Calculated properties

rev-vdW-DF2 predicts that Co(C₂H₄)Cl* → CoCl* + C₂H₄* on Al/Co-terminated CoAl(110) (remark: this method puts whole depositions too far uphill; the program warned about an electronic state) has a reaction energy with each species adsorbed separately of -0.34 eV.
rev-vdW-DF2//r²SCAN+rVV10 gives the etch step *RhCl2 + *Cl → RhCl3(g) (the Rh is an adatom, and takes Cl from the terrace) on Rh(111) + 1.0 Cl nm⁻² (terrace) (0.99 nm² cell) (remark: not checked against measurements; its electronic state is in doubt; r2SCAN+rVV10's magnetism here may be an artefact) a ΔE_rxn (to adsorbed products) of 0.32 eV and an E_rxn to the adsorbed product (lowest-energy configuration found) of 0.25 eV.
rev-vdW-DF2 predicts that the reaction IrO(cod)* → Ir(cod)* + O* on Ir(111) (cod: 1,5-cyclooctadiene) (remark: this method puts whole depositions too far uphill) has a reaction energy with each species adsorbed separately of -0.28 eV.
RPBE//rev-vdW-DF2 predicts that the elementary step Ru(CH₂CHCHCH₂)* → Ru(CH₂CHCHCH)* + H* on O-covered Ru(0001) with 11.8 preadsorbed O atoms per nm² (1.02 nm² cell) (remark: this method puts whole depositions too far uphill) has a reaction energy with each species adsorbed separately of 0.84 eV.
r²SCAN+rVV10 gives the reaction GeH3* + H* → GeH2* + H2(g) (elimination from an adsorbed fragment; the group's H leaves with the other site's H) at two neighbouring atoms of a step's edge (Si-GeH3 and Si-H) on otherwise H-covered Si(001)-2×1 with unrebonded SB steps (4.73 nm² cell) (remark: not checked against measurements) an energy change of reaction to the separated products at the most favorable site identified of 1.01 eV.
RPBE//rev-vdW-DF2 predicts that the reaction SiFI3* → SiI3* + F* on Ni/Si-terminated NiSi(111) (remark: not checked against measurements) has a reaction energy with each species adsorbed separately of -1.34 eV.
RPBE//rev-vdW-DF2 predicts that bond scission in MoO(NH)(OH)Cl₂* to give MoO(NH)Cl₂* and OH* on a β-Mo₂N(001) slab terminated by Mo and N atoms (remark: this method puts whole depositions too far uphill) has a reaction energy with each species adsorbed separately of -0.14 eV.
HSE06-D3(BJ)//r²SCAN+rVV10 predicts that the reaction O-H* + O-Hf(C5H5)(NMe2)2* → (O)2Hf(C5H5)(NMe2)* + HNMe2 (later ligand exchange; following O-H* + HfCp(NMe2)3 → O-Hf(C5H5)(NMe2)2* + HNMe2; the grafted Hf is bonded to one O of the surface) on amorphous SiO₂ with an areal OH density of 4.1 groups/nm² (1.45 nm² cell) (remark: not checked against measurements; one patch of a glass that a learned potential made) has an energy of reaction to the separated products of 0.14 eV, a reaction energy with products still adsorbed of -0.38 eV and an energy of desorption of the gaseous product of 0.53 eV.
rev-vdW-DF2 predicts that CNH(ads) → CN(ads) + H(ads) on Si-terminated PtSi(011) (axes b < a < c) (remark: not checked against measurements) has a reaction energy with each species adsorbed separately of -1.06 eV.
optB88-vdW//rev-vdW-DF2 gives the reaction Mo((CH3)3CN)2Cl2* + Al* → Mo((CH3)3CN)2Cl* + AlCl* on Mo(110) (remark: this method puts whole depositions too far uphill) a reaction energy with each species adsorbed separately of 0.21 eV.
optB88-vdW//rev-vdW-DF2 predicts that CH₃N(CH₂)CH₃_ad → CH₃N(CH)CH₃_ad + H_ad on δ-Ni₂Si (100) (Ni-terminated, axes b < a < c) (remark: not checked against measurements) has a reaction energy with each species adsorbed separately of 0.49 eV.
r²SCAN+rVV10//rev-vdW-DF2 gives the reaction cyclo[CH(SiH3)CHCHCHCH]* → cyclo[CH(SiH2)CHCHCHCH]* + H* on Co/Si-terminated CoSi(100) (remark: not checked against measurements; the slab's lower magnetic state isn't used) a reaction energy with each species adsorbed separately of -0.83 eV.
ωB97M-V//r²SCAN+rVV10 predicts that the reaction Hf(NO3)4 → Hf(NO3)3* + NO3* on amorphous WO3 with 4.1 OH per nm² (a model of tungsten's native oxide) (1.46 nm² cell) (remark: not checked against measurements; one patch of a glass that a learned potential made) has a reaction energy from the separated reactants to the adsorbed products, with the surface annealed of -1.13 eV.
RPBE//rev-vdW-DF2 predicts that the reaction Al(C2H5)* + H* → Al* + C2H6* on Al-terminated θ-CuAl2(001) (remark: this method puts whole depositions too far uphill) has a reaction energy with each species adsorbed separately of -0.58 eV.
HSE06-D3(BJ)//r²SCAN+rVV10 predicts that the reaction C6H6N* + H2O → aniline + OH* at a full inhibitor layer of aniline (bound by aniline + OH* → C6H6N* + H2O; 4.2 per nm²) on Cu₂O(100) with 5.6 bridging OH/nm² (model of native copper oxide) (1.43 nm² cell) (remark: r2SCAN+rVV10 missed its lab check on layers' densities and losses) has a reaction energy to the fully separated products, referenced to the separated reactants of 0.76 eV.
optB88-vdW//rev-vdW-DF2 gives the reaction OH* → H* + O* on Si-terminated IrSi(011) (axes b < a < c) (remark: not checked against measurements) a reaction energy with each species adsorbed separately of 1.09 eV.
optB88-vdW//rev-vdW-DF2 gives the reaction Al(N(CH3)2)(C2H5)2* → Al(N(CH3)2)(C2H5)* + C2H5* on Al-terminated Al3Ti(110) (remark: this method puts whole depositions too far uphill) a reaction energy with each species adsorbed separately of -0.15 eV.
r²SCAN+rVV10 gives the etch step *NbOF + *F → NbOF2(g) (the Nb is an adatom, and takes F from the terrace) on Nb(110) + 0.8 F nm⁻² (terrace) (1.23 nm² cell) (remark: not checked against measurements; the open-shell product is less sure) an E_rxn to the isolated products of 5.00 eV and a ΔE_des of the gaseous product of 4.42 eV.
r²SCAN+rVV10//rev-vdW-DF2 gives the reaction SiN(C(CH3)(NCH3))(CH3)* → Me-amd* + Si* on Si-terminated CoSi2(111) (Me-amd: N,N'-dimethylacetamidinate) (remark: not checked against measurements) a reaction energy with each species adsorbed separately of 0.55 eV.
rev-vdW-DF2//r²SCAN+rVV10 gives the reaction MoCl5 → MoCl4* + Cl* at a full inhibitor layer of hexafluoroacetylacetone (enol) (bound by Hhfac + OH* → C5HO2F6* + H2O; 2.7 per nm²), less one molecule per cell, on a-Al₂O₃ slab with 7.2 surface OH per nm² (1.11 nm² cell) (remark: not checked against measurements; in the adsorbed product the ligand only bridges to the surface; one patch of a glass that a learned potential made; the slab has a lower form) an energy of the adsorbed products relative to the separated reactants of -0.14 eV.
rev-vdW-DF2 gives RhF₄(ads) → RhF₃(ads) + F(ads) on RhAl(110) with mixed Al/Rh termination (remark: this method puts whole depositions too far uphill) a reaction energy with each species adsorbed separately of 0.51 eV.
optB88-vdW//rev-vdW-DF2 gives SiF₂N(CH₃)₂(ads) → SiFN(CH₃)₂(ads) + F(ads) on Si-terminated NiSi₂(111) (remark: not checked against measurements) a reaction energy with each species adsorbed separately of 0.00 eV.
HSE06-D3(BJ)//r²SCAN+rVV10 predicts that the reaction NH2* + nPrCOOH → C4H7O2* + NH3 (nPrCOOH = butanoic acid) on a-Si₃N₄ with 4.3 NH₂/nm² and 4.3 NH/nm² (1.16 nm² cell) (remark: not checked against measurements; its edge-sharing tetrahedra may be unusually reactive; one patch of a glass that a learned potential made; the slab has a lower form) has an energy of the adsorbed products relative to the separated reactants of -1.00 eV, a reaction energy to the fully separated products, referenced to the separated reactants of -0.77 eV and an energy required to desorb the gaseous product of 0.23 eV.
RPBE//rev-vdW-DF2 predicts that the reaction SiI2* → SiI* + I* on Cu(111) (remark: not checked against measurements) has a reaction energy with each species adsorbed separately of -0.46 eV.